A Cl_P center in 2H-gallium phosphide (1 out of 18) was studied in PET-OMat-S (machine-learned potential), where its substitutional energy equals 0.80 eV.